double perovskite Ca3WO6(10-1) covered by face-centered cubic Al(110), coincidence cell 3 by r²SCAN+rVV10 → minimum atom–atom distance between film and substrate 1.75 Å, interfacial dipole energy 1.10 eV
Fm-3m Ag(111) on R-3m Bi2Te2Se(0001), fit 2 by r²SCAN+rVV10 → minimum atom–atom distance between film and substrate 2.80 Å, interfacial dipole energy 0.341 eV
trigonal La2O3(0001) covered by rutile-type RuO2(101) by r²SCAN+rVV10 → minimum atom–atom distance between film and substrate 1.99 Å, interfacial dipole energy 1.22 eV
monoclinic HfZrO4(001) [ferroelectric hafnia (100)] covered by body-centered cubic Ta(100) by r²SCAN+rVV10 → minimum atom–atom distance between film and substrate 2.07 Å, interfacial dipole energy 0.140 eV